Computed values

At the r²SCAN+U level, Ti2CeNaO6 (Pmn21) shows a quadrupole coupling size (Ti) of 2.44 MHz and a highest NQR line (Ti) of 0.494 MHz.
At the DFT (r2SCAN) level, La3NiPd2Sn3 (P-62m) shows a quadrupole coupling size (Ni) of 12.1 MHz, a highest NQR line (Ni) of 6.03 MHz, a field gradient Vzz (Pd) of 15.2 ×10²¹ V/m², a field gradient's asymmetry (Pd) of 0.00, a quadrupole coupling size (Pd) of 242 MHz and a highest NQR line (Pd) of 72.7 MHz.
According to DFT (r2SCAN), Al2MnTi (Cmcm) has a quadrupole coupling size (Mn) of 33.3 MHz, a highest NQR line (Mn) of 9.00 MHz, a field gradient Vzz (Al) of 1.50 ×10²¹ V/m², a field gradient's asymmetry (Al) of 0.01, a quadrupole coupling size (Al) of 5.33 MHz and a highest NQR line (Al) of 1.60 MHz.
According to r²SCAN+U+rVV10, CdI2-type cobalt(II) iodide has a quadrupole coupling size (I) of 97.0 MHz and a highest NQR line (I) of 29.1 MHz.